{"formula": "YAl₃N₄", "sg": "Cm", "case": "indium at the yttrium position (In_Y), ordered alloy", "xc": "r²SCAN", "remark": "this charge state isn't settled", "r_min(In–N), charge state q = +1 [Å]": 2.08, "In dopant offset from the lattice site at q = +1 [Å]": 0.15}
{"formula": "Al₇BN₈", "sg": "Cm", "case": "indium at the aluminum position (In_Al), ordered alloy, Wyckoff position 4b, coordinated by 4 N at an average distance of 1.90 Å", "xc": "r²SCAN", "r_min(In–N), charge state q = +2 [Å]": 2.01, "In dopant offset from the lattice site at q = +2 [Å]": 0.32, "r_min(In–N), charge state q = 0 [Å]": 2.07, "In dopant offset from the lattice site at q = 0 [Å]": 0.04, "r_min(In–N), charge state q = -1 [Å]": 2.11, "In dopant offset from the lattice site at q = -1 [Å]": 0.15}
{"formula": "BN", "sg": "F4̄3m", "case": "indium at the boron position (In_B)", "xc": "r²SCAN", "remark": "this charge state isn't settled", "r_min(In–N), charge state q = 0 [Å]": 1.90, "In dopant offset from the lattice site at q = 0 [Å]": 0.01}